Calculated properties

compound, case, theory, remark, "O 1s chemical shift in binding energy, referenced to the average of all O sites in the defect-free film [eV]"
amorphous InGaZnO4 of low density (5.53 g/cm³), "O atom (of a hydroxyl; neighbours Zn at 1.91 Å (which has 4 O), Zn at 1.97 Å (3 O); H at 1.002 Å; 1.0 Å from the defect) at interstitial H (charge -1; as a hydroxyl; nearest metals Zn at 2.4 Å, Zn at 2.5 Å, Zn at 2.7 Å, In at 3.2 Å and Ga at 3.3 Å)", HSE06 ΔSCF on r²SCAN geometries, "a learned potential made the glass; it may ionize in a larger cell; metals trap two of the electrons, and in HSE06 such forms are almost never as stable as charge +1; includes a lasting rearrangement of the glass; without the cell's charged background, about 0.2 eV higher per unit of positive charge", 0.37